Relaxed structures from a DFT study of Al(C2H5)(acac) adsorbed on Al-terminated Ni2Al3(10-11)

They can include metastable forms and reference structures, such as a clean host or a free molecule. Learned potentials proposed many of the starting structures, and made any amorphous part.

A slab (Al97C7H12Ni48O2), relaxed in rev-vdW-DF2 with the first 80 atoms held:
166
Lattice="14.4624 0 0 -5.5086 13.3723 0 0 0 27.5" pbc="T T F"
Al 3.022 0.398 6
Al 11.372 2.069 6
Al 5.26 3.741 6
Al -0.852 5.412 6
Al 7.498 7.084 6
Al 1.386 8.755 6
Al 9.737 10.427 6
Al 3.625 12.099 6
Al 5.679 1.039 6.108
Al 8.526 1.554 6.054
Al -0.432 2.711 6.108
Al 2.414 3.226 6.054
Al 7.918 4.382 6.108
Al 10.764 4.897 6.054
Al 1.806 6.054 6.108
Al 4.652 6.569 6.054
Al 10.156 7.725 6.108
Al -1.46 8.24 6.054
Al 4.044 9.397 6.108
Al 6.891 9.912 6.054
Al -2.068 11.068 6.108
Al 0.779 11.583 6.054
Al 6.283 12.74 6.108
Al -5.333 13.255 6.054
Ni 1.365 1.507 7.418
Ni 9.716 3.178 7.418
Ni 3.604 4.85 7.418
Ni -2.508 6.521 7.418
Ni 5.842 8.193 7.418
Ni -0.27 9.864 7.418
Ni 8.081 11.536 7.418
Ni 1.969 13.207 7.418
Ni 10.133 0.478 7.528
Ni 4.022 2.149 7.528
Ni 12.372 3.821 7.528
Ni 6.26 5.492 7.528
Ni 0.148 7.164 7.528
Ni 8.498 8.835 7.528
Ni 2.386 10.507 7.528
Ni -3.725 12.178 7.528
Al 5.819 0.945 8.839
Al -0.292 2.617 8.839
Al 8.058 4.288 8.839
Al 1.946 5.96 8.839
Al 10.296 7.631 8.839
Al 4.184 9.303 8.839
Al -1.928 10.974 8.839
Al 6.423 12.646 8.839
Al 2.973 0.43 8.892
Al 8.477 1.587 8.946
Al 11.324 2.102 8.892
Al 2.365 3.258 8.946
Al 5.212 3.773 8.892
Al 10.716 4.929 8.946
Al -0.9 5.445 8.892
Al 4.604 6.601 8.946
Al 7.45 7.116 8.892
Al -1.508 8.273 8.946
Al 1.338 8.788 8.892
Al 6.843 9.944 8.946
Al 9.689 10.459 8.892
Al 0.73 11.616 8.946
Al 3.577 12.131 8.892
Al -5.381 13.287 8.946
Ni 10.275 0.383 10.257
Ni 4.163 2.054 10.257
Ni 12.514 3.726 10.257
Ni 6.402 5.397 10.257
Ni 0.29 7.069 10.257
Ni 8.64 8.74 10.257
Ni 2.529 10.412 10.257
Ni -3.583 12.083 10.257
Ni 12.932 1.025 10.366
Ni 6.82 2.696 10.366
Ni 0.708 4.368 10.366
Ni 9.058 6.04 10.366
Ni 2.946 7.711 10.366
Ni -3.166 9.383 10.366
Ni 5.185 11.054 10.366
Ni -0.927 12.726 10.366
Al 8.59 1.487 11.627
Al 4.737 6.517 11.628
Al 0.86 11.525 11.649
Al 5.783 0.965 11.733
Al 11.261 2.12 11.749
Al 2.499 3.157 11.655
Al 8.024 4.301 11.696
Al 10.842 4.842 11.654
Al -0.952 5.492 11.734
Al 1.927 5.973 11.704
Al 10.266 7.66 11.726
Al -1.374 8.184 11.689
Al 4.152 9.329 11.728
Al 6.976 9.864 11.655
Al -1.947 10.983 11.718
Al 6.406 12.673 11.725
Al -5.25 13.216 11.655
Al 2.938 0.443 11.774
Al -0.353 2.651 11.772
Al 5.18 3.795 11.752
Al 7.408 7.146 11.77
Al 1.3 8.824 11.768
Al 9.653 10.494 11.774
Al 3.545 12.151 11.784
Ni 7.01 2.554 13.203
Ni 9.593 3.239 13.227
Ni 0.863 4.27 13.166
Ni 3.557 4.883 13.231
Ni 9.193 5.942 13.165
Ni 3.135 7.576 13.204
Ni -2.992 9.264 13.229
Ni 5.358 10.951 13.208
Ni -0.749 12.601 13.197
Ni 13.136 0.922 13.265
Ni 1.315 1.559 13.279
Ni -2.6 6.571 13.257
Ni 5.765 8.261 13.27
Ni -0.366 9.888 13.286
Ni 7.993 11.604 13.29
Ni 1.899 13.244 13.282
Al 8.893 1.336 14.384
Al 11.471 2.228 14.414
Al 5.246 3.65 14.445
Al 7.803 4.449 14.444
Al -0.966 5.269 14.421
Al 4.987 6.345 14.372
Al 1.019 11.385 14.437
Al -5.023 13.063 14.433
Al 3.086 0.44 14.482
Al 5.679 1.032 14.517
Al 2.597 3.127 14.492
Al 10.874 4.787 14.458
Al 1.868 6.013 14.48
Al 7.542 7.127 14.486
Al 10.137 7.729 14.522
Al 1.388 8.715 14.468
Al 3.98 9.415 14.494
Al 7.118 9.77 14.453
Al 9.731 10.389 14.482
Al -2.137 11.123 14.484
Al 3.62 12.042 14.507
Al 6.157 12.864 14.463
Al -1.243 8.045 14.575
Al -0.306 2.674 14.663
O -0.727 5.042 16.287
O 1.793 5.914 16.366
C -0.236 3.666 16.563
Al 0.061 6.674 16.667
C 1.17 3.671 17.009
C 2.091 4.675 16.953
H 4.218 5.01 16.989
H 12.269 3.034 17.239
H 1.492 2.762 17.527
C -1.157 3.055 17.611
C 3.406 4.67 17.656
H 13.608 2.021 17.836
H 3.658 3.67 18.033
H 0.537 9.444 18.104
H -1.138 3.638 18.549
H 3.37 5.375 18.505
C 0.012 7.353 18.513
H 1.934 8.419 18.454
C 0.881 8.602 18.726
H -1.033 7.559 18.801
H 0.351 6.53 19.172
H 0.87 8.945 19.774

A slab (Al97C7H12Ni48O2), relaxed in rev-vdW-DF2 with the first 80 atoms held:
166
Lattice="14.4624 0 0 -5.5086 13.3723 0 0 0 27.5" pbc="T T F"
Al 3.022 0.398 6
Al 11.372 2.069 6
Al 5.26 3.741 6
Al -0.852 5.412 6
Al 7.498 7.084 6
Al 1.386 8.755 6
Al 9.737 10.427 6
Al 3.625 12.099 6
Al 5.679 1.039 6.107
Al 8.526 1.554 6.054
Al -0.432 2.711 6.107
Al 2.414 3.226 6.054
Al 7.918 4.382 6.107
Al 10.764 4.897 6.054
Al 1.806 6.054 6.107
Al 4.652 6.569 6.054
Al 10.156 7.725 6.107
Al -1.46 8.24 6.054
Al 4.044 9.397 6.107
Al 6.891 9.912 6.054
Al -2.068 11.068 6.107
Al 0.779 11.583 6.054
Al 6.283 12.74 6.107
Al -5.333 13.255 6.054
Ni 1.365 1.507 7.418
Ni 9.716 3.178 7.418
Ni 3.604 4.85 7.418
Ni -2.508 6.521 7.418
Ni 5.842 8.193 7.418
Ni -0.27 9.864 7.418
Ni 8.081 11.536 7.418
Ni 1.969 13.207 7.418
Ni 10.133 0.478 7.528
Ni 4.022 2.149 7.528
Ni 12.372 3.821 7.528
Ni 6.26 5.492 7.528
Ni 0.148 7.164 7.528
Ni 8.498 8.835 7.528
Ni 2.386 10.507 7.528
Ni -3.725 12.178 7.528
Al 5.819 0.945 8.839
Al -0.292 2.617 8.839
Al 8.058 4.288 8.839
Al 1.946 5.96 8.839
Al 10.296 7.631 8.839
Al 4.184 9.303 8.839
Al -1.928 10.974 8.839
Al 6.423 12.646 8.839
Al 2.973 0.43 8.892
Al 8.477 1.587 8.946
Al 11.324 2.102 8.892
Al 2.365 3.258 8.946
Al 5.212 3.773 8.892
Al 10.716 4.929 8.946
Al -0.9 5.445 8.892
Al 4.604 6.601 8.946
Al 7.45 7.116 8.892
Al -1.508 8.273 8.946
Al 1.338 8.788 8.892
Al 6.843 9.944 8.946
Al 9.689 10.459 8.892
Al 0.73 11.616 8.946
Al 3.577 12.131 8.892
Al -5.381 13.287 8.946
Ni 10.275 0.383 10.257
Ni 4.163 2.054 10.257
Ni 12.514 3.726 10.257
Ni 6.402 5.397 10.257
Ni 0.29 7.069 10.257
Ni 8.64 8.74 10.257
Ni 2.529 10.412 10.257
Ni -3.583 12.083 10.257
Ni 12.932 1.025 10.366
Ni 6.82 2.696 10.366
Ni 0.708 4.368 10.366
Ni 9.058 6.04 10.366
Ni 2.946 7.711 10.366
Ni -3.166 9.383 10.366
Ni 5.185 11.054 10.366
Ni -0.927 12.726 10.366
Al 4.736 6.526 11.646
Al 6.976 9.859 11.642
Al 5.819 0.95 11.683
Al 8.629 1.479 11.717
Al -0.313 2.627 11.727
Al 2.478 3.156 11.651
Al 5.153 3.819 11.728
Al 8.038 4.309 11.719
Al 10.84 4.836 11.65
Al 1.909 5.976 11.707
Al 10.271 7.646 11.723
Al -1.379 8.18 11.651
Al 4.152 9.329 11.714
Al -1.937 10.984 11.704
Al 0.878 11.525 11.681
Al 3.528 12.159 11.736
Al 6.387 12.671 11.731
Al -5.245 13.212 11.652
Al 11.291 2.131 11.788
Al -0.934 5.46 11.792
Al 7.414 7.141 11.775
Al 1.291 8.816 11.764
Al 9.656 10.484 11.775
Al 2.947 0.441 11.857
Ni 6.971 2.618 13.141
Ni -0.753 12.634 13.149
Ni 13.088 0.89 13.215
Ni 0.888 4.241 13.241
Ni 3.492 4.947 13.24
Ni 9.246 5.918 13.212
Ni 3.105 7.622 13.171
Ni -2.988 9.254 13.193
Ni 5.36 10.932 13.179
Ni 1.874 13.266 13.236
Ni 1.28 1.565 13.32
Ni 9.594 3.177 13.336
Ni -2.59 6.563 13.3
Ni 5.758 8.255 13.274
Ni -0.338 9.955 13.298
Ni 8.006 11.582 13.271
Al 5.614 1.169 14.431
Al 2.76 3.024 14.408
Al 5.286 3.841 14.388
Al 11.065 4.637 14.408
Al 4.849 6.45 14.446
Al -1.167 8.075 14.425
Al 7.151 9.734 14.434
Al -2.137 11.12 14.444
Al 3.625 12.145 14.403
Al -5.058 13.068 14.433
Al 11.246 1.904 14.489
Al -0.582 2.752 14.467
Al 7.868 4.421 14.476
Al -0.83 5.405 14.512
Al 1.717 6.149 14.458
Al 7.496 7.053 14.479
Al 10.089 7.767 14.483
Al 1.433 8.832 14.458
Al 3.981 9.472 14.475
Al 9.758 10.405 14.483
Al 6.252 12.704 14.528
Al 0.92 11.536 14.606
Al 3.063 0.357 14.698
Al 8.48 1.453 14.755
O 6.003 1.168 16.259
O 0.564 11.906 16.431
C 7.453 1.214 16.621
Al -0.743 13.259 16.794
H 7.334 3.335 17.095
C 1.729 12.107 17.213
H 2.242 10.028 17.346
C 2.34 13.312 17.262
C 7.634 2.389 17.576
H 8.69 2.48 17.875
H 3.235 13.367 17.89
C 2.11 10.903 18.005
H -2.946 11.706 18.366
H 7.021 2.266 18.488
H 3.043 11.074 18.558
H 1.311 10.654 18.724
H -1.418 10.871 18.678
C -1.249 13.062 18.688
H 3.65 0.558 18.993
C -2.015 11.756 18.954
H -0.331 13.104 19.303
H -2.293 11.641 20.015

A slab (Al97C7H12Ni48O2), relaxed in rev-vdW-DF2 with the first 80 atoms held:
166
Lattice="14.4624 0 0 -5.5086 13.3723 0 0 0 27.5" pbc="T T F"
Al 3.022 0.398 6
Al 11.372 2.069 6
Al 5.26 3.741 6
Al -0.852 5.412 6
Al 7.498 7.084 6
Al 1.386 8.755 6
Al 9.737 10.427 6
Al 3.625 12.099 6
Al 5.679 1.039 6.108
Al 8.526 1.554 6.054
Al -0.432 2.711 6.108
Al 2.414 3.226 6.054
Al 7.918 4.382 6.108
Al 10.764 4.897 6.054
Al 1.806 6.054 6.108
Al 4.652 6.569 6.054
Al 10.156 7.725 6.108
Al -1.46 8.24 6.054
Al 4.044 9.397 6.108
Al 6.891 9.912 6.054
Al -2.068 11.068 6.108
Al 0.779 11.583 6.054
Al 6.283 12.74 6.108
Al -5.333 13.255 6.054
Ni 1.365 1.507 7.418
Ni 9.716 3.178 7.418
Ni 3.604 4.85 7.418
Ni -2.508 6.521 7.418
Ni 5.842 8.193 7.418
Ni -0.27 9.864 7.418
Ni 8.081 11.536 7.418
Ni 1.969 13.207 7.418
Ni 10.133 0.478 7.528
Ni 4.022 2.149 7.528
Ni 12.372 3.821 7.528
Ni 6.26 5.492 7.528
Ni 0.148 7.164 7.528
Ni 8.498 8.835 7.528
Ni 2.386 10.507 7.528
Ni -3.725 12.178 7.528
Al 5.819 0.945 8.839
Al -0.292 2.617 8.839
Al 8.058 4.288 8.839
Al 1.946 5.96 8.839
Al 10.296 7.631 8.839
Al 4.184 9.303 8.839
Al -1.928 10.974 8.839
Al 6.423 12.646 8.839
Al 2.973 0.43 8.892
Al 8.477 1.587 8.946
Al 11.324 2.102 8.892
Al 2.365 3.258 8.946
Al 5.212 3.773 8.892
Al 10.716 4.929 8.946
Al -0.9 5.445 8.892
Al 4.604 6.601 8.946
Al 7.45 7.116 8.892
Al -1.508 8.273 8.946
Al 1.338 8.788 8.892
Al 6.843 9.944 8.946
Al 9.689 10.459 8.892
Al 0.73 11.616 8.946
Al 3.577 12.131 8.892
Al -5.381 13.287 8.946
Ni 10.275 0.383 10.257
Ni 4.163 2.054 10.257
Ni 12.514 3.726 10.257
Ni 6.402 5.397 10.257
Ni 0.29 7.069 10.257
Ni 8.64 8.74 10.257
Ni 2.529 10.412 10.257
Ni -3.583 12.083 10.257
Ni 12.932 1.025 10.366
Ni 6.82 2.696 10.366
Ni 0.708 4.368 10.366
Ni 9.058 6.04 10.366
Ni 2.946 7.711 10.366
Ni -3.166 9.383 10.366
Ni 5.185 11.054 10.366
Ni -0.927 12.726 10.366
Al -1.373 8.206 11.627
Al 6.971 9.853 11.627
Al 0.864 11.531 11.649
Al 5.804 0.96 11.718
Al 8.61 1.496 11.688
Al 11.26 2.132 11.733
Al 2.482 3.164 11.655
Al 8.02 4.306 11.726
Al 10.845 4.847 11.654
Al 1.914 5.965 11.725
Al 4.729 6.508 11.655
Al 10.272 7.658 11.696
Al 4.15 9.322 11.726
Al -1.959 11.001 11.734
Al 6.402 12.659 11.705
Al -5.237 13.201 11.655
Al 2.948 0.458 11.774
Al -0.347 2.659 11.772
Al 5.166 3.793 11.774
Al -0.941 5.495 11.75
Al 7.407 7.144 11.77
Al 1.308 8.809 11.784
Al 9.657 10.48 11.752
Al 3.53 12.152 11.772
Ni 13.081 0.916 13.166
Ni 6.993 2.583 13.225
Ni 9.2 5.951 13.168
Ni -2.611 6.612 13.227
Ni 3.108 7.59 13.208
Ni -2.962 9.261 13.202
Ni 5.382 10.931 13.204
Ni 8.034 11.565 13.231
Ni -0.742 12.608 13.199
Ni 1.298 1.533 13.279
Ni 9.635 3.244 13.257
Ni 0.88 4.218 13.265
Ni 3.507 4.904 13.29
Ni 5.749 8.239 13.271
Ni -0.329 9.915 13.282
Ni 1.911 13.287 13.286
Al 11.456 2.219 14.418
Al 2.708 3.012 14.434
Al -0.958 5.264 14.415
Al 10.051 7.805 14.444
Al -1.121 7.986 14.385
Al 7.226 9.686 14.371
Al 9.817 10.475 14.445
Al 1.061 11.434 14.435
Al 3.008 0.322 14.482
Al 5.604 1.083 14.483
Al 5.292 3.761 14.482
Al 7.906 4.398 14.523
Al 10.912 4.834 14.457
Al 1.646 6.12 14.465
Al 4.87 6.412 14.453
Al 7.475 7.026 14.487
Al 1.435 8.777 14.506
Al 3.999 9.453 14.49
Al -2.061 11.071 14.517
Al 3.669 12.12 14.475
Al 6.351 12.691 14.485
Al -5.172 13.123 14.492
Al 8.781 1.433 14.573
Al -0.354 2.609 14.661
O 11.76 2.083 16.279
O 6.416 12.794 16.378
C 13.216 2.162 16.56
Al 10.557 0.722 16.662
C 13.756 0.864 17.007
H 8.188 10.907 16.995
C 7.678 12.999 16.957
H -1.424 4.211 17.236
H 0.258 0.92 17.521
C -1.044 3.248 17.609
C 8.194 11.789 17.66
H 0.026 3.37 17.839
H 9.217 11.943 18.028
H 8.204 2.052 18.28
C 9.903 0.682 18.517
H 12.885 3.003 18.545
H 7.537 11.553 18.514
H 3.786 13.147 18.672
H 9.7 2.854 18.78
C 9.103 1.936 18.907
H 10.787 0.572 19.174
H 8.767 1.908 19.956

A slab (Al97C7H12Ni48O2), relaxed in rev-vdW-DF2 with the first 80 atoms held:
166
Lattice="14.4624 0 0 -5.5086 13.3723 0 0 0 27.5" pbc="T T F"
Al 3.022 0.398 6
Al 11.372 2.069 6
Al 5.26 3.741 6
Al -0.852 5.412 6
Al 7.498 7.084 6
Al 1.386 8.755 6
Al 9.737 10.427 6
Al 3.625 12.099 6
Al 5.679 1.039 6.107
Al 8.526 1.554 6.054
Al -0.432 2.711 6.107
Al 2.414 3.226 6.054
Al 7.918 4.382 6.107
Al 10.764 4.897 6.054
Al 1.806 6.054 6.107
Al 4.652 6.569 6.054
Al 10.156 7.725 6.107
Al -1.46 8.24 6.054
Al 4.044 9.397 6.107
Al 6.891 9.912 6.054
Al -2.068 11.068 6.107
Al 0.779 11.583 6.054
Al 6.283 12.74 6.107
Al -5.333 13.255 6.054
Ni 1.365 1.507 7.418
Ni 9.716 3.178 7.418
Ni 3.604 4.85 7.418
Ni -2.508 6.521 7.418
Ni 5.842 8.193 7.418
Ni -0.27 9.864 7.418
Ni 8.081 11.536 7.418
Ni 1.969 13.207 7.418
Ni 10.133 0.478 7.528
Ni 4.022 2.149 7.528
Ni 12.372 3.821 7.528
Ni 6.26 5.492 7.528
Ni 0.148 7.164 7.528
Ni 8.498 8.835 7.528
Ni 2.386 10.507 7.528
Ni -3.725 12.178 7.528
Al 5.819 0.945 8.839
Al -0.292 2.617 8.839
Al 8.058 4.288 8.839
Al 1.946 5.96 8.839
Al 10.296 7.631 8.839
Al 4.184 9.303 8.839
Al -1.928 10.974 8.839
Al 6.423 12.646 8.839
Al 2.973 0.43 8.892
Al 8.477 1.587 8.946
Al 11.324 2.102 8.892
Al 2.365 3.258 8.946
Al 5.212 3.773 8.892
Al 10.716 4.929 8.946
Al -0.9 5.445 8.892
Al 4.604 6.601 8.946
Al 7.45 7.116 8.892
Al -1.508 8.273 8.946
Al 1.338 8.788 8.892
Al 6.843 9.944 8.946
Al 9.689 10.459 8.892
Al 0.73 11.616 8.946
Al 3.577 12.131 8.892
Al -5.381 13.287 8.946
Ni 10.275 0.383 10.257
Ni 4.163 2.054 10.257
Ni 12.514 3.726 10.257
Ni 6.402 5.397 10.257
Ni 0.29 7.069 10.257
Ni 8.64 8.74 10.257
Ni 2.529 10.412 10.257
Ni -3.583 12.083 10.257
Ni 12.932 1.025 10.366
Ni 6.82 2.696 10.366
Ni 0.708 4.368 10.366
Ni 9.058 6.04 10.366
Ni 2.946 7.711 10.366
Ni -3.166 9.383 10.366
Ni 5.185 11.054 10.366
Ni -0.927 12.726 10.366
Al 2.485 3.164 11.646
Al -5.252 13.196 11.642
Al 5.792 0.955 11.718
Al 8.635 1.487 11.716
Al 11.279 2.136 11.737
Al -0.329 2.637 11.715
Al 5.147 3.81 11.728
Al 8.054 4.286 11.682
Al 10.857 4.828 11.683
Al 1.917 5.988 11.707
Al 4.741 6.536 11.651
Al 10.284 7.637 11.704
Al -1.374 8.189 11.651
Al 4.167 9.318 11.727
Al 6.964 9.847 11.652
Al -1.95 10.992 11.723
Al 0.865 11.536 11.65
Al 6.387 12.67 11.73
Al 2.937 0.454 11.775
Al -0.944 5.478 11.765
Al 1.311 8.813 11.792
Al 9.653 10.48 11.775
Al 3.537 12.149 11.788
Al 7.43 7.136 11.857
Ni 6.949 2.585 13.139
Ni 9.209 5.914 13.149
Ni 13.112 0.91 13.18
Ni 9.627 3.245 13.236
Ni 0.85 4.255 13.171
Ni 3.471 4.917 13.241
Ni 3.132 7.593 13.242
Ni -2.978 9.267 13.193
Ni 5.368 10.961 13.215
Ni -0.743 12.599 13.211
Ni 1.277 1.561 13.274
Ni -2.619 6.55 13.299
Ni 5.756 8.249 13.319
Ni -0.34 9.924 13.3
Ni 8.009 11.588 13.272
Ni 1.924 13.32 13.335
Al 11.332 2.058 14.404
Al 2.598 3.089 14.447
Al 5.176 3.678 14.387
Al 7.771 4.393 14.425
Al 4.971 6.325 14.409
Al 10.081 7.771 14.443
Al -1.192 8.03 14.422
Al 7.167 9.729 14.433
Al 1.131 11.406 14.409
Al -5.069 13.082 14.434
Al 3.05 0.412 14.479
Al 5.625 1.07 14.474
Al -0.521 2.737 14.479
Al -0.91 5.336 14.458
Al 1.68 6.101 14.458
Al 1.403 8.74 14.512
Al 3.952 9.517 14.468
Al 9.765 10.416 14.483
Al -2.133 11.115 14.482
Al 3.728 12.275 14.489
Al 6.301 12.785 14.526
Al 10.856 4.79 14.614
Al 7.551 7.062 14.7
Al 8.603 1.633 14.753
O 7.921 4.03 16.247
O 10.376 4.98 16.445
C 8.428 2.674 16.616
Al 8.628 5.662 16.796
H 6.42 1.978 17.085
C 10.635 3.821 17.221
C 9.755 2.795 17.262
H 12.753 4.133 17.357
C 7.407 2.062 17.569
H 7.724 1.051 17.872
H 10.045 1.944 17.887
C 11.891 3.926 18.014
H 7.284 2.677 18.479
H 6.483 7.132 18.512
H 12.086 3 18.571
H 11.818 4.763 18.729
C 8.413 6.103 18.704
H 6.336 5.41 18.892
H 8.998 7.009 18.936
C 6.939 6.311 19.09
H 8.856 5.287 19.304
H 6.817 6.557 20.157
